Simulation summary

PbTcBr6 in C2/m / r2SCAN+rVV10 / effective electron mass at 8° to the ab-plane normal: 5.7 m₀ / effective electron mass in the b direction: 6.8 m₀ / effective mass of electrons at an angle of 8° to the crystallographic a axis: 12 m₀
WMo2Se2S4 in P-6m2 / r2SCAN+rVV10 / in-plane electron effective mass m*_ab: 0.44 m₀
B3AsO6 in C2 / r2SCAN / electron m* at 12° relative to the c axis: 0.84 m₀ / conduction-band effective mass 12° off the bc-plane normal: 1.5 m₀ / effective electron mass in the b direction: 3.3 m₀
BaTcF6 in R-3 / r2SCAN / in-plane electron effective mass m*_ab: 9.5 m₀ / electron effective mass along [001]: 10 m₀
C2H12N2O7P2 in P-1 / r2SCAN+rVV10 / effective electron mass at 17° to the ab-plane normal: 0.64 m₀ / effective mass of electrons at an angle of 11° to the crystallographic a axis: 0.81 m₀ / effective electron mass at 17° to the b* axis: 0.87 m₀
AgHg2InS4 in I-42m / r2SCAN+rVV10 / in-plane electron effective mass m*_ab: 0.068 m₀ / electron effective mass along [001]: 0.055 m₀
CaBi2MnO6 in R3 / r2SCAN+U / in-plane electron effective mass m*_ab: 1.2 m₀ / electron effective mass along [001]: 1.5 m₀
Li2MnZrS4 in P2/m / r2SCAN / effective electron mass in the b direction: 0.28 m₀ / conduction-band effective mass along the [101] axis: 0.63 m₀ / conduction-band effective mass along the [10−1] axis: 7.7 m₀
RbTl2AuO2 in Pnnm / r2SCAN+rVV10 / electron m* (∥ a): 0.47 m₀ / effective electron mass in the b direction: 0.49 m₀ / electron effective mass along [001]: 1.2 m₀
Cs2Y2ZrSe6 in C2/m / r2SCAN+rVV10 / effective electron mass in the b direction: 0.41 m₀ / conduction-band effective mass 12° off the bc-plane normal: 0.88 m₀ / electron m* at 12° relative to the c axis: 1.8 m₀
C17H13ClFNO3 in P-1 / r2SCAN+rVV10 / m_e* at 2° from b: 4.5 m₀
ZnHfN2 in I41/amd / r2SCAN / in-plane electron effective mass m*_ab: 0.30 m₀ / electron effective mass along [001]: 0.78 m₀
Sr3V2S8 in R-3m / r2SCAN / in-plane electron effective mass m*_ab: 2.1 m₀ / electron effective mass along [001]: 2.7 m₀
C4H4ClCuN2S in P-1 / r2SCAN+rVV10 / conduction-band effective mass 7° off the bc-plane normal: 2.5 m₀ / m_e* at 5° from b: 9.9 m₀
NaBe2InF8 in C2/m / r2SCAN / effective electron mass in the b direction: 0.75 m₀ / effective mass of electrons at an angle of 3° to the crystallographic a axis: 0.81 m₀ / effective electron mass at 3° to the ab-plane normal: 1.2 m₀
BaMnF6 in R-3m / r2SCAN+U / in-plane electron effective mass m*_ab: 4.0 m₀ / electron effective mass along [001]: 3.3 m₀